{"formula": "α-GaN", "case": "calcium replacing gallium, charge 0, spin 1/2, about Cs symmetry, nucleus: Ga with 4 N at 1.92 to 1.98 Å, 1.98 Å from the atom with the most spin", "xc": "PBEsol on HSE06 geometries", "remark": "the isotropic part lacks core polarization", "A_iso(⁶⁹Ga) [MHz]": -52.5, "dipolar hyperfine coupling T(⁶⁹Ga) (A∥ = A_iso + 2T) [MHz]": -1.94}
{"formula": "monoclinic Ga₂O₃", "case": "pair made of zirconium replacing gallium and iron replacing gallium, charge +1, spin 5/2, on the Ga site with 6 O at a mean 2.00 Å and the Ga site with 6 O at a mean 2.00 Å, about C1 symmetry, nucleus: Ga with 4 O at 1.83 to 1.86 Å, 3.29 Å from the atom with the most spin", "xc": "r2SCAN on HSE06 geometries", "remark": "the isotropic part lacks core polarization; in a test radical the isotropic part was over 25% off the all-electron value", "A_iso(⁶⁹Ga) [MHz]": 6.86, "dipolar hyperfine coupling T(⁶⁹Ga) (A∥ = A_iso + 2T) [MHz]": 0.88}